Calculated properties

monoclinic K₃Ta₂AsSe₁₁ in #9 | AM05 | unit-cell edge length a: 14.977 Å | unit cell dimension b: 13.389 Å | c: 9.901 Å | β: 98.23 deg
tetragonal yttrium tetraboride in #127 | r2SCAN+D3 | unit-cell edge length a: 7.077 Å | c: 4.002 Å; vs observed: a = 7.09, c = 4.01 Å (tetragonal D1e)
phenakite-type FLiBe | DFT-PBE | unit-cell edge length a: 13.487 Å | c: 9.008 Å; vs observed: a = 13.19, c = 8.87 Å (H1_3 type)
α-cesium chloride in #221 | SCAN | unit-cell edge length a: 4.118 Å; vs observed: a = 4.12 Å (CsCl structure, 293 K)